First-principles data

Crystal & Symmetry & Case & Functional & Remark & Result \\
\hline
BaLaPd2P2 & P-3m1 & (11-20) surface, 8.4 Å film & HSE & doubtful & density of electronic states g(E) within roughly 0.2 eV on either side of the Fermi level 0.417 states/eV per atom \\
BiAlO$_{3}$(001) surface & No. 54 & t$_{film}$ = 9.8 Å & WC & - & calculated E$_{g}$ (direct) 2.096 eV \\